Simulation summary

compound	symmetry	system	method	remark	result
Li2TaO3	No. 12	free carriers (electrons)	HSE06+SOC	-	thermopower at 300 K for a doping level of 1e+18 cm⁻³ -636 μV/K; thermopower at 300 K for a doping level of 1e+19 cm⁻³ -439 μV/K; thermopower at 300 K for a doping level of 1e+20 cm⁻³ -246 μV/K; thermopower at 300 K for a doping level of 1e+21 cm⁻³ -83 μV/K
beta-Zn2V2O7	C2/m	electrons	r2SCAN+SOC	-	thermopower at 300 K for a doping level of 1e+18 cm⁻³ -648 μV/K; thermopower at 300 K for a doping level of 1e+19 cm⁻³ -452 μV/K; thermopower at 300 K for a doping level of 1e+20 cm⁻³ -274 μV/K; thermopower at 300 K for a doping level of 1e+21 cm⁻³ -143 μV/K
BaSi(AsO4)2	No. 12	free carriers (electrons)	HSE06+SOC	-	thermopower at 300 K for a doping level of 1e+18 cm⁻³ -396 μV/K; thermopower at 300 K for a doping level of 1e+19 cm⁻³ -206 μV/K; thermopower at 300 K for a doping level of 1e+20 cm⁻³ -65 μV/K
NaSnP	No. 186	free carriers (electrons)	HSE06+SOC	-	thermopower at 300 K for a doping level of 1e+18 cm⁻³ -476 μV/K; thermopower at 300 K for a doping level of 1e+19 cm⁻³ -284 μV/K; thermopower at 300 K for a doping level of 1e+20 cm⁻³ -123 μV/K; thermopower at 300 K for a doping level of 1e+21 cm⁻³ -32 μV/K
NaZnSiO3(OH)	No. 19	hole transport	r2SCAN+SOC	-	thermopower at 300 K for a doping level of 1e+18 cm⁻³ 701 μV/K; thermopower at 300 K for a doping level of 1e+19 cm⁻³ 504 μV/K; thermopower at 300 K for a doping level of 1e+20 cm⁻³ 312 μV/K; thermopower at 300 K for a doping level of 1e+21 cm⁻³ 144 μV/K
Sr2Te3O8	No. 15	hole transport	r2SCAN+SOC	The holes are so heavy that they may hop rather than move in bands, which the calculation assumes	thermopower at 300 K for a doping level of 1e+18 cm⁻³ 770 μV/K; thermopower at 300 K for a doping level of 1e+19 cm⁻³ 572 μV/K; thermopower at 300 K for a doping level of 1e+20 cm⁻³ 372 μV/K; thermopower at 300 K for a doping level of 1e+21 cm⁻³ 165 μV/K
Bi3ScO7	No. 20	free carriers (electrons)	r2SCAN+SOC	The undoped crystal's own electrons and holes change the coefficient by 10 μV/K or more up to 10²⁰ per cm³ at 300 K, up to 10²¹ at 600 K and up to 10²¹ at 900 K, and the second set's often at heavier doping and lower temperature too. Those values hang on the overlap, and on giving electrons and holes the same relaxation time. r2SCAN can close a real gap. HSE06 gives these bands a gap of 0.12 eV	thermopower at 300 K for a doping level of 1e+18 cm⁻³ -71 μV/K; thermopower at 300 K for a doping level of 1e+19 cm⁻³ -74 μV/K; thermopower at 300 K for a doping level of 1e+20 cm⁻³ -92 μV/K; thermopower at 300 K for a doping level of 1e+21 cm⁻³ -37 μV/K
half-Heusler TiPdSn	-	hole transport	HSE06+SOC	-	thermopower at 300 K for a doping level of 1e+18 cm⁻³ 640 μV/K; thermopower at 300 K for a doping level of 1e+19 cm⁻³ 442 μV/K; thermopower at 300 K for a doping level of 1e+20 cm⁻³ 249 μV/K; thermopower at 300 K for a doping level of 1e+21 cm⁻³ 89 μV/K
Cu2O	No. 227	free carriers (electrons)	HSE06+SOC	-	thermopower at 300 K for a doping level of 1e+18 cm⁻³ -493 μV/K; thermopower at 300 K for a doping level of 1e+19 cm⁻³ -297 μV/K; thermopower at 300 K for a doping level of 1e+20 cm⁻³ -123 μV/K; thermopower at 300 K for a doping level of 1e+21 cm⁻³ -30 μV/K
Li4As2O7	No. 2	free carriers (electrons)	r2SCAN+SOC	-	thermopower at 300 K for a doping level of 1e+18 cm⁻³ -431 μV/K; thermopower at 300 K for a doping level of 1e+19 cm⁻³ -238 μV/K; thermopower at 300 K for a doping level of 1e+20 cm⁻³ -83 μV/K
SrCd2Sb2	No. 164	hole transport	HSE06+SOC	-	thermopower at 300 K for a doping level of 1e+18 cm⁻³ 310 μV/K; thermopower at 300 K for a doping level of 1e+19 cm⁻³ 169 μV/K; thermopower at 300 K for a doping level of 1e+20 cm⁻³ 72 μV/K
SrTiSiO5	No. 15	free carriers (electrons)	r2SCAN+SOC	-	thermopower at 300 K for a doping level of 1e+18 cm⁻³ -724 μV/K; thermopower at 300 K for a doping level of 1e+19 cm⁻³ -526 μV/K; thermopower at 300 K for a doping level of 1e+20 cm⁻³ -328 μV/K; thermopower at 300 K for a doping level of 1e+21 cm⁻³ -134 μV/K